Calculated properties

layered hexagonal phase of GaN with an indium cation fraction of 8.33%, constrained to stay flat, epitaxially strained to the (0001) plane of the wurtzite phase at +2% biaxial strain, single Ga₄₄In₄N₄₈ SQS by r2SCAN+rVV10 => average Bader charge of Ga 1.70 e, average Bader charge of In 1.65 e, average Bader charge of N -1.70 e
low-cristobalite SiO₂(101) carrying 4.9 single (Q³) SiOH groups per 100 Å², reaction O-H* + BCl3 + pyridine → O-BCl2* + pyridine·HCl (first ligand exchange), 1.63 nm² supercell by r2SCAN+rVV10 (remark: this method missed its lab check on barriers; a higher saddle may lie on the way; the saddle covers only a later part of the step) => E_a from the initial state of the path 0.12 eV, E(TS) − E(separated reactants) -2.57 eV, overall kinetic barrier (largest E_later − E_earlier over all pairs of states, counting desorption) 1.53 eV
interstitial S impurity in the subsurface of Ir(211) (stepped), 1.4 S/nm², most stable site at a depth of 2.15–4.3 Å by rev-vdW-DF2 (remark: metastable, as a structure with a displaced host atom lies over 1 eV lower) => lowest of three vibrational eigenfrequencies with only the S atom free to move 438 1/cm, S local vibrational mode (LVM) frequency, middle of three, host frozen 468 1/cm, vibrational wavenumber of S in the frozen host (highest of its three modes) 489 1/cm
Si₃N₄ on (001)-oriented Si, Si atom (bonded to 1 H at 1.48 Å, 1 N at 1.80 Å and 2 Si at 2.41 to 2.47 Å; bonded to the added H; 0.5 Å into the Si from the interface) at interstitial H (charge -1; 1.0 Å into the Si from the interface) in a stack by HSE06 ΔSCF (remark: atoms' shifts narrowly missed their lab check; one small model of the interface; the frozen core made Si's shifts 12% too large in test molecules) => ΔE_B(Si 2p) relative to the same atom in the defect-free system -0.23 eV
gallium zinc oxide (amorphous, 1 Ga per 5 Zn), O atom (of a hydroxyl; neighbours Zn at 2.06 Å (which has 5 O), Zn at 2.07 Å (4 O), Zn at 2.10 Å (3 O); H at 0.970 Å; 0.97 Å from the defect) at interstitial H (charge -1; as a hydroxyl; nearest metals Zn at 2.3 Å, Zn at 2.3 Å, Zn at 2.4 Å, Zn at 2.4 Å and Zn at 2.5 Å) by r2SCAN ΔSCF (remark: a learned potential made the glass; it may ionize in a larger cell; metals trap two of the electrons, and in HSE06 such forms are almost never as stable as charge +1; includes a lasting rearrangement of the glass; without the cell's charged background, about 0.2 eV higher per unit of positive charge) => O 1s core-level shift (CLS) from the mean O binding energy in the pristine film 0.64 eV
Ti(CH₃CH(CH₃)O)4(g) + N₂H₄(g) → Ti(CH₃CH(CH₃)O)3(NH₂NH)(g) + CH₃CH(CH₃)OH(g) by ωB97X-D3(BJ) => d(Ti–N) of the new bond in the first product 1.92 Å, Ti–N Mayer bond order in the first product (new bond) 1.32, Hirshfeld charge of Ti in the first product 0.54 e, length of the newly formed H–O bond in the second product 0.96 Å, Mayer bond order of the new H-O bond in the second product 0.98
gas-phase abstraction Mo(PhMe)2 + CH3 → Mo(cyclo[C(CH2)CHCHCHCHCH])(PhMe) + CH4 by transition-state theory with Eckart tunneling on PW6B95-D3(BJ)//ωB97X-D3(BJ) (remark: not checked against measurements) => log10 rate constant (cm3 molecule-1 s-1, 100 °C, high-P limit) -17.9, log10 rate constant (cm3 molecule-1 s-1, 200 °C, high-P limit) -17.0, log10 rate constant (cm3 molecule-1 s-1, 300 °C, high-P limit) -16.4, log10 rate constant (cm3 molecule-1 s-1, 400 °C, high-P limit) -15.9
In3AlAs4 [P-43m], Ag on Al's site, an ordered alloy by r2SCAN+rVV10 with HSE06 band edges (remark: not converged with the cell's size; spin-orbit coupling matters here, and is left out; less sure for a partly filled d or f shell) => trap level E_t − E_v (0/-) 0.23 eV, trap depth E_c − E_t (0/-) 0.80 eV
the intermediate in the aqueous cleavage of the Ge-Si bond of Ge(SiH3)(OH)2-SiH3 (a cluster model of SiGe) by HF, 4 further explicit waters, etchant at 1 mol/L, direct path with no adduct; at this point: with the bond broken and a new group on the center by B3LYP-D4/C-PCM => r(Ge–Si_leaving) 4.085 Å, length of the new Ge-F bond 1.779 Å, angle θ between the newly formed bond and the bond to the leaving group (LG) 148 degrees
2H-aluminium nitride, Be_Al-Ti_Al, charge +1, spin 1/2, about Cs symmetry, nucleus: N with 4 Al at 1.89 to 1.90 Å, 2.89 Å from the atom with the most spin, mean of 2 alike by r2SCAN on HSE06 geometries => quadrupolar coupling constant C_Q for nitrogen-14 0.24 MHz, spin density integrated over the atom's Voronoi cell 0.048 electrons
single V adatom on clean tetragonal W₂N(001) (β-Mo₂N structure) by r2SCAN+rVV10 (remark: this method missed its lab check on barriers; the adatom is metastable, as it's lower once it enters or rearranges the surface; it may sink or react before it hops; functionals disagree on its spin; the slab's magnetism may be an artefact; the surface is metastable, as it has a lower form) => ΔE_hop, easy direction 0.677 eV
gaseous MoCl3(NMe2), name: trichloro(dimethylamido)molybdenum by G0W0@ωB97X-D3(BJ)//ωB97X-D3(BJ) (remark: not checked against measurements) => vertical ionization energy from occupied level 19 (counted from the HOMO, degenerate levels as one) 17.0 eV, vertical ionization energy from occupied level 20 (counted from the HOMO, degenerate levels as one) 21.2 eV, vertical ionization energy from occupied level 21 (counted from the HOMO, degenerate levels as one) 24.1 eV, vertical ionization energy from occupied level 22 (counted from the HOMO, degenerate levels as one) 24.3 eV, vertical ionization energy from occupied level 23 (counted from the HOMO, degenerate levels as one) 28.6 eV
ordered Ga₀.₅Al₀.₅Sb [No. 115], Clᵢ center, ordered alloy by r2SCAN+rVV10 with HSE06 band edges (remark: a lower state may be missing; spin-orbit coupling matters here, and is left out) => trap level E_t − E_v (+/-) 0.46 eV, trap depth E_c − E_t (+/-) 0.63 eV
hexagonal lanthanum(III) oxide [No. 164], Zr_La-V_La, minimum-energy configuration at every charge state by HSE06 (remark: not checked against measurements) => relaxation volume in charge state -2 with the Fermi level at the valence band maximum 3.8 Å3, relaxation volume (charge state -2, electron reservoir at the CBM) 2.1 Å3, linear strain dependence of the formation energy under in-plane biaxial tension on (001), defect charge -2, Fermi level pinned at the valence band edge -58 meV/%, strain sensitivity of the defect formation energy under [100] uniaxial tensile stress, signed minimum over orientations (q = -2, Fermi level at VBM) -17 meV/%, maximum strain derivative of the defect formation energy over orientations, uniaxial tension along [100], charge state -2, Fermi level at the VBM -1 meV/%
h-BN [P63/mmc], C on B's site next to interstitial H, at the measured lattice, charge 0 by r2SCAN (remark: such values missed their lab check, which had only other elements) => initial-state B 1s BE shift vs. the perfect crystal (avg. of 2 atoms, 2.6 Å from defect center) 0.03 eV, initial-state B 1s BE shift vs. the perfect crystal (avg. of 4 atoms, 2.7 Å from defect center) 0.04 eV, initial-state B 1s BE shift vs. the perfect crystal (avg. of 3 atoms, 3.0 Å from defect center) 0.07 eV
wurtzite gallium(III) nitride [No. 186], In_Ga-Li_Ga, charge 0, spin 1, about C1 symmetry, nucleus: Ga with 4 N at 1.92 to 1.94 Å, 1.94 Å from the atom with the most spin by HSE06 => C_Q(⁶⁹Ga) 13.4 MHz, quadrupolar asymmetry parameter η_Q 0.56, spin density integrated over the atom's Voronoi cell -0.006 electrons, N_s↑ − N_s↓ in the atom's PAW sphere -0.006 electrons, p-projected spin magnetization within the atom's PAW sphere -0.010 electrons, d-orbital spin population in the atom's PAW sphere 0.010 electrons